Calculated properties

HSE12s predicts that Al substituting for P (site 1 of 5) in BeP2 in C2/c (1 in 16) has a calculated widest gap in the density of states around EF of 0.207 eV, a calculated energy gap between occupied and unoccupied states of 0.207 eV, a total magnetic moment per cell of 0.001 μB and a largest on-site spin moment of 0.000 μB.
HSE06 hybrid DFT predicts that Ca₂RaAs₂(112̄0) surface in P3̄m1 (9.7 Å thick film) has an electron affinity (EA) of 2.36 eV.